Computed values

| crystal | space group | system | theory | result |
|---|---|---|---|---|
| Ta5V | P-3m1 | - | hybrid DFT (HSE06) | computed band gap 0.0 eV |
| ordered Hf0.75Ti0.25Se1.25Te0.75 | P3m1 | - | rVV10 | density of states within about 0.4 eV of the Fermi energy 0.328 states/eV per atom; G_VRH 20.67 GPa; Hill-averaged Young's modulus 51.22 GPa; C11 90.15 GPa; C12 19.78 GPa; C13 12.74 GPa |
| LiSnNO | R3m | - | DFT-PBEsol | harmonic mean of the directional hole effective masses 0.728 m_e; G_VRH 41.19 GPa; Hill-averaged Young's modulus 106.4 GPa; C11 204.8 GPa; C12 74.68 GPa |
| LuScAl4S8 | C2/m | on the lattice of LuScIn4S8 | DFT (LDA) | density of states within about 0.4 eV of the Fermi energy 0.405 states/eV per atom |
| ordered Al0.5In1.5S2Se | Cm | - | DFT (r2SCAN) | mean high-frequency relative permittivity 4.650; long-wavelength index of refraction (isotropic average) 2.156 |
| Ba2GeSe4 | Ama2 | -2.4% (001) biaxial strain, out-of-plane dimension fixed | DFT-PBEsol | min. optical phonon freq. at Γ (imag. as negative) 28.36 1/cm; mean high-frequency relative permittivity 6.597; long-wavelength index of refraction (isotropic average) 2.568 |
| Hf2N2S | Immm | uniaxial strain ∥ [010]: -2.4% | DFT-PBEsol | unit-cell edge length a 3.514 Å; unit cell dimension b 4.024 Å; lattice parameter c 11.47 Å; calculated density 8.539 g cm⁻³; average nearest-neighbour interatomic distance 2.207 Å; minimum distance from Hf to its nearest neighbors 2.098 Å |
| AgGa5Ta2 | P4/mmm | - | DFT (r2SCAN) | calculated density 10.48 g cm⁻³; average nearest-neighbour interatomic distance 2.729 Å; unit-cell edge length a 3.859 Å; lattice parameter c 8.708 Å; mean bond length between the Ga site and its 12 nearest neighbours 2.856 Å |
| MoMn3Ge2C2 | P3m1 | - | r²SCAN+rVV10 | density of states within about 0.2 eV of the Fermi energy 0.516 states/eV per atom; spin polarization ratio near the Fermi energy 5.46 %; max. atomic spin moment ms 2.216 μ_B |
| Sr3CaO4 | P-43m | - | DFT (r2SCAN) | mean high-frequency relative permittivity 3.147; long-wavelength index of refraction (isotropic average) 1.774; ne − no 0.000 |
| ZrOsGa | P-62m | - | DFT-PBEsol | min. optical phonon freq. at Γ (imag. as negative) 110.3 1/cm; phonon contribution to the basal-plane electrical resistivity at 300 K 94.31 μΩ cm; c-axis ρe-ph at 300 K 49.53 μΩ cm; dimensionless electron–phonon coupling λel-ph 0.282; average distance an electron travels between collisions at 300 K 5.826 nm |
| Au2Bi2O2SSe | P4mm | - | DFT (r2SCAN) | effective mass of electrons 0.26 m_e |